First-principles data

crystal; symmetry; theory; result; experiment
Cd2Te3O8; C2, no. 5; r2SCAN meta-GGA; "crystallographic density D_x 5.07 g/cm3; E_compound − E_competing phases 55 meV/atom; cohesive energy 3.59 eV per atom"; -
CuMg2Se6 (copper magnesium selenide); P2_1/c, no. 14; r²SCAN+rVV10; "crystallographic density D_x 4.99 g/cm3; E_compound − E_competing phases 59 meV/atom; cohesive energy 3.32 eV per atom; DOS at the Fermi level 0.31 per eV per atom"; -
Hf4N3F2; P-3m1, no. 164; r²SCAN+D4; "crystallographic density D_x 11.86 g/cm3; E_compound − E_competing phases 228 meV/atom; DOS at the Fermi level 0.28 per eV per atom"; -
BaOs2Si2 (barium osmium silicide); I4/mmm, no. 139; r2SCAN meta-GGA; "crystallographic density D_x 9.30 g/cm3; E_compound − E_competing phases 77 meV/atom; cohesive energy 5.99 eV per atom; DOS at the Fermi level 0.39 per eV per atom"; -
A15 Mo3Ge; -; r2SCAN meta-GGA; "crystallographic density D_x 9.96 g/cm3; E_compound − E_competing phases -85 meV/atom; cohesive energy 5.35 eV per atom; DOS at the Fermi level 0.46 per eV per atom"; density = 9.97 g/cm³ (β-W type, X-ray density)
HfNb2Sn; P42/mmc; DFT (PBEsol); "crystallographic density D_x 10.51 g/cm3; E_compound − E_competing phases 61 meV/atom; DOS at the Fermi level 1.56 per eV per atom"; -
Hg2ZnIn6P5S4; I-4m2, no. 119; r²SCAN+rVV10; "crystallographic density D_x 5.26 g/cm3; E_compound − E_competing phases 108 meV/atom; cohesive energy 3.10 eV per atom; DOS at the Fermi level 0.16 per eV per atom"; -
Cu2MgIn2S5; Cm; r2SCAN meta-GGA; "crystallographic density D_x 4.18 g/cm3; E_compound − E_competing phases 23 meV/atom; cohesive energy 3.73 eV per atom"; -
CaBi2O4 (calcium bismuth oxide); P4_2/mbc, no. 135; r²SCAN+rVV10; "crystallographic density D_x 6.55 g/cm3; cohesive energy 4.54 eV per atom"; -
LaIrTe (lanthanum iridium telluride); Pnma, no. 62; r2SCAN meta-GGA; "crystallographic density D_x 10.23 g/cm3; cohesive energy 5.51 eV per atom; DOS at the Fermi level 0.181 per eV per atom"; -
SnBi8Se; Imm2; r²SCAN+rVV10; "crystallographic density D_x 9.10 g/cm3; E_compound − E_competing phases 47 meV/atom; cohesive energy 2.70 eV per atom; DOS at the Fermi level 0.08 per eV per atom"; -
ordered SiTe0.5S0.5; P1, no. 1; r²SCAN+rVV10; "crystallographic density D_x 3.46 g/cm3; E_compound − E_competing phases 85 meV/atom; cohesive energy 4.04 eV per atom"; -
Ti3W2MoC6 (titanium tungsten molybdenum carbide); R-3m, no. 166; r2SCAN meta-GGA; "crystallographic density D_x 9.28 g/cm3; E_compound − E_competing phases 45 meV/atom; cohesive energy 7.35 eV per atom; DOS at the Fermi level 0.19 per eV per atom"; -
YbZrSb; P4/nmm; r2SCAN meta-GGA; "crystallographic density D_x 8.23 g/cm3; E_compound − E_competing phases 1 meV/atom; cohesive energy 4.35 eV per atom; DOS at the Fermi level 0.89 per eV per atom"; -
intermetallic Zr6RuAl2; P-62m, no. 189; r2SCAN meta-GGA; "crystallographic density D_x 6.28 g/cm3; E_compound − E_competing phases 34 meV/atom; cohesive energy 5.68 eV per atom; DOS at the Fermi level 1.05 per eV per atom"; -
AlSiCN; Pmn2_1, no. 31; r2SCAN meta-GGA; "crystallographic density D_x 3.24 g/cm3; E_compound − E_competing phases 53 meV/atom; cohesive energy 6.08 eV per atom"; -
Au3TaTe4 (gold tantalum telluride); P-43m, no. 215; r²SCAN+rVV10; "crystallographic density D_x 8.88 g/cm3; E_compound − E_competing phases 8 meV/atom; cohesive energy 3.92 eV per atom"; -
KIrTe2 (potassium iridium telluride); R-3m, no. 166; r2SCAN meta-GGA; "crystallographic density D_x 7.17 g/cm3; E_compound − E_competing phases 39 meV/atom; cohesive energy 3.76 eV per atom"; -
Ba3Mo2O8 (barium molybdenum oxide); C2/c, no. 15; r²SCAN+U; "crystallographic density D_x 5.50 g/cm3; E_compound − E_competing phases 71 meV/atom"; -
VRuRh6Ir; Cmmm; r2SCAN meta-GGA; "crystallographic density D_x 13.01 g/cm3; E_compound − E_competing phases -1 meV/atom; cohesive energy 5.85 eV per atom; DOS at the Fermi level 0.78 per eV per atom"; -
mercury; Immm, no. 71; r2SCAN meta-GGA; "crystallographic density D_x 12.68 g/cm3; cohesive energy 0.47 eV per atom; DOS at the Fermi level 0.265 per eV per atom"; "Hg (rhombohedral, R-3m): density = 14.3 g/cm³; Hg (solid, R-3m): cohesive energy = 0.67 eV per atom (0 K)"
LuScAl2O6 (lutetium scandium aluminum oxide); Pmn2_1, no. 31; r2SCAN meta-GGA; "crystallographic density D_x 6.39 g/cm3; E_compound − E_competing phases 29 meV/atom; cohesive energy 6.84 eV per atom"; -
intermetallic HfTi2Nb3; Cmmm, no. 65; DFT (PBEsol); "crystallographic density D_x 8.62 g/cm3; E_compound − E_competing phases 54 meV/atom; DOS at the Fermi level 1.55 per eV per atom"; -
V6IrSi (vanadium iridium silicide); F4_132, no. 210; r2SCAN meta-GGA; "crystallographic density D_x 8.34 g/cm3; E_compound − E_competing phases 1 meV/atom; cohesive energy 5.51 eV per atom; DOS at the Fermi level 0.76 per eV per atom"; -
Th4CSe3; R-3m, no. 166; r2SCAN meta-GGA; "crystallographic density D_x 9.98 g/cm3; E_compound − E_competing phases 28 meV/atom; cohesive energy 6.34 eV per atom; DOS at the Fermi level 0.59 per eV per atom"; -
CsAlSeS; P21/c; r2SCAN meta-GGA; "crystallographic density D_x 3.39 g/cm3; E_compound − E_competing phases 3 meV/atom; cohesive energy 3.91 eV per atom"; -
FeBeGe (iron beryllium germanide); I4mm, no. 107; r2SCAN meta-GGA; "crystallographic density D_x 7.25 g/cm3; E_compound − E_competing phases 205 meV/atom; cohesive energy 4.04 eV per atom"; -
cubic zirconium carbide; -; r2SCAN meta-GGA; "crystallographic density D_x 6.55 g/cm3; E_compound − E_competing phases -64 meV/atom; cohesive energy 7.65 eV per atom; DOS at the Fermi level 0.13 per eV per atom"; density = 6.7 g/cm³ (theoretical density), cohesive energy = 360 kcal/mol
potassium tritelluride; Pnma, no. 62; r²SCAN+rVV10; "crystallographic density D_x 4.16 g/cm3; E_compound − E_competing phases -29 meV/atom; cohesive energy 2.73 eV per atom"; -
ordered Cs0.75Rb1.25SHI; R3m, no. 160; r²SCAN+rVV10; "crystallographic density D_x 3.35 g/cm3; E_compound − E_competing phases 28 meV/atom; cohesive energy 2.94 eV per atom"; -
Ti3B2C2; R-3m; DFT (PBEsol); "crystallographic density D_x 4.85 g/cm3; E_compound − E_competing phases 5 meV/atom; DOS at the Fermi level 0.11 per eV per atom"; -
beryllium imide; P-3m1, no. 164; r²SCAN+rVV10; "crystallographic density D_x 1.93 g/cm3; E_compound − E_competing phases 97 meV/atom; cohesive energy 4.49 eV per atom"; -